Within DFT-r2SCAN, Y$_3$Zn$_2$In$_9$ (space group Immm, orthorhombic) is found to have a mean Bader charge (Y) of 1.52 e, a mean Bader charge (Zn) of -0.31 e and a mean Bader charge (In) of -0.44 e. Within DFT-r2SCAN, SrLaAu$_2$ (space group P4/mmm, tetragonal) is found to have a plasma frequency of 4.85 eV, a rms Fermi velocity of 5.60 ×10⁵ m/s, a resistivity times mean free path of 12.4 ×10⁻¹⁶ Ω m², a lowest plasma frequency of 4.46 eV, a highest plasma frequency of 5.03 eV and a resistivity times mean free path along best axis of 11.8 ×10⁻¹⁶ Ω m². Within r2SCAN + SOC, LaI$_2$Cl (space group Cmcm, orthorhombic) is found to have a valence spin splitting of 0.00 meV, a valence spin splitting coefficient α of 0.00 eV Å, a conduction spin splitting of 0.00 meV and a conduction spin splitting coefficient α of 0.00 eV Å. Within r2SCAN shifted to the HSE06 gap + SOC, Bi2P4O13 (space group C2/c) is found to have an onset of direct absorption at 1 per μm of 5.41 eV, a calculated onset above band gap of 0.08 eV, an onset of direct absorption at 10 per μm of 5.49 eV, a direct absorption at 589 nm of 0.00 per μm and an efficiency of an ideal solar cell 0.5 μm thick by direct absorption of 0.0 %. C7H8N2S (space group P21/c) was studied in r2SCAN+rVV10, where its electrons per atom (filled shells, S 3p) equals 4.5 and its band centre from the valence band top (filled shells, S 3p) equals -1.10 eV. Within r2SCAN+U+rVV10, CrVI$_4$ (space group P$\bar{1}$, triclinic) is found to have a mean Bader charge (Cr) of 1.11 e, a mean Bader charge (V) of 1.22 e and a mean Bader charge (I) of -0.58 e. Within DFT-r2SCAN, Y$_2$Cu$_4$GaAl$_3$ (space group P$\bar{4}$m2, tetragonal) is found to have a bulk modulus of 101 GPa. CaLa$_2$HfAs$_4$ (space group P2/m, monoclinic) was studied in r2SCAN+rVV10, where its nearest neighbours (Hf–As) equals 2.77 Å, its nearest neighbours (Ca–As) equals 2.92 Å and its nearest neighbours (La–As) equals 2.98 Å.